Computed values

Q: What does HSE06 give for the (100) surface of MgNiSi (space group P4/nmm) (3.8 Å film) (remark: doubtful)?
A: The electron work function is 4.22 eV.

Q: What does r2SCAN give for the tetragonal hafnium tantalum nitride HfTaN(100) surface (space group No. 129) (film thickness 4.9 Å)?
A: The average nearest-neighbor distance ⟨dNN⟩ is 2.107 Å, the film thickness t from the outermost nuclear positions is 3.306 Å and the shortest interatomic distance is 1.999 Å.

Task: estimate the r2SCAN+rVV10 result for Al substituting for Mo (Al_Mo) (site 4 of 4) in monoclinic Mo₄Se₃Te₅ (space group No. 6) (12.5% Al doping).
Answer: total magnetization of the cell 0.983 μB and largest local magnetic moment (spin contribution) 0.481 μB

Q: What does PET-OMat-S (machine-learned potential) give for the (100) surface of Cu2GaAsSe4 (space group I-42m) (14.2 Å film)?
A: The surface energy γ is 0.48 J m⁻².

Q: What does PBEsol give for a neutral missing W atom (v_W) (15-fold site) in orthorhombic tungsten rhodium boride W₃RhB₃ (space group No. 63) (42-atom supercell, elemental reference states)?
A: The defect formation enthalpy ΔHf is 2.85 eV.

Q: What does PBEsol give for the tetragonal intermetallic CaLa₄Ag₅(110) surface (space group No. 123) (film thickness 5.2 Å)?
A: The electron work function is 2.80 eV.

When undoped PtS (P42/mmc) is measured, the band gap is 0.64 eV (thermal gap).
Q: What does r2SCAN+SOC give for Ca substituting for Pt (Ca_Pt) (site 3 of 3) in tetragonal platinum(II) sulfide (space group No. 84) (6.25% Ca doping)?
A: The theoretical width of the largest electronic gap close to EF is 0.508 eV and the theoretical energy gap between occupied and unoccupied states is 0.508 eV.

Task: estimate the r2SCAN result for a neutral Pd vacancy in Sc3Pd2Ge4 (space group C2/m) (27-atom cell, from the pure elements).
Answer: defect formation enthalpy ΔHf 1.47 eV

Task: estimate the PBEsol result for HfTaAl4 (space group F-43m) (remark: doubtful: the result may have an error that comes from the set-up or the analysis).
Answer: refractive index at a wavelength of 589 nm 4.235 and extinction coefficient k at 589 nm 3.253

Q: What does r2SCAN give for CsKMgCdSb2 (space group Pmm2)?
A: The volume per atom is 35.2 Å³ per atom.

Q: What does rigid-ion Morse (force field) give for rhombohedral Mg₃ZnGe₂O₈ (space group No. 166)?
A: The volume per atom is 10.3 Å³ per atom.

Task: estimate the MS-B86bl result for the cubic calcium manganese fluoride CaMnF₆(001) surface (space group No. 225) (film thickness 12.1 Å).
Answer: valence band maximum below the vacuum level 8.33 eV

Task: estimate the HSE06 result for the orthorhombic intermetallic PdZn₅(010) surface (space group No. 38) (film thickness 8.4 Å).
Answer: N(E) within ~0.2 eV of EF 0.261 states/eV per atom

Task: estimate the mBEEF result for a neutral B vacancy (4-fold site) in VB3 (space group R-3m) (32-atom cell, V-rich) (remark: doubtful: it includes the strain energy of another functional's geometry).
Answer: defect formation enthalpy ΔHf 1.50 eV

Q: What does HSE12s give for the trigonal calcium nickel copper silicide Ca₂Ni₃CuSi₂(112̄0) surface (space group No. 156) (film thickness 7.9 Å) (remark: doubtful: it includes the strain energy of another functional's geometry)?
A: The surface energy γ is 1.40 J m⁻².

Task: estimate the SevenNet-0 (machine-learned potential) result for orthorhombic CsPSSe₂ (space group No. 71).
Answer: volume per atom 38.6 Å³ per atom

Task: estimate the r2SCAN result for neutral antisite Hf on the Zr sublattice (Hf_Zr) (site 1 of 2) in rhombohedral hafnium zirconium molybdenum carbide Hf₂Zr₂MoC₅ (space group No. 160) (30 atoms per supercell) (remark: doubtful: the cells may differ in a second way, such as a distortion that only some of them made, so their differences needn't come from the stated change).
Answer: N(E) within ~0.4 eV of EF 0.189 states/eV per atom

Q: What does SCAN+rVV10 give for a neutral H interstitial (Hᵢ) in cubic K₃TeH (space group No. 221) (40-atom supercell, elemental reference states) (remark: doubtful: it includes the strain energy of another functional's geometry)?
A: The defect formation enthalpy ΔHf is 1.75 eV.

Q: What does r2SCAN give for a neutral In vacancy in PdCu2In (space group P4/mmm) (32-atom cell)?
A: The average nearest-neighbor outward relaxation at the defect site is -0.083 Å and the maximum host-atom displacement is 0.104 Å.

Task: estimate the HSE06 result for the (110) surface of TaCoCuAl (space group P4mm) (6.0 Å film).
Answer: electron work function 4.45 eV

Task: estimate the r2SCAN result for a neutral missing Cu atom (v_Cu) (site 1 of 2) in tetragonal intermetallic Ti₅Cu₃ (space group No. 123) (Cu-rich environment, 32 atoms per supercell).
Answer: defect formation enthalpy ΔHf 1.52 eV

Q: What does mBEEF give for orthorhombic niobium telluride NbTe₃ (space group No. 63)?
A: The N(E) within ~0.2 eV of EF is 0.426 states/eV per atom.

Q: What does PBEsol give for a neutral missing S atom (v_S) (next to 1 Cu, 1 Ge and 2 Ir) in orthorhombic CuIrGeS₄ (space group No. 74) (28-atom supercell, elemental reference states)?
A: The defect formation enthalpy ΔHf is 3.15 eV.

Q: What does WC give for the trigonal In₂GaPSb₂(112̄0) surface (space group No. 156) (film thickness 6.5 Å)?
A: The valence band maximum below the vacuum level is 4.75 eV.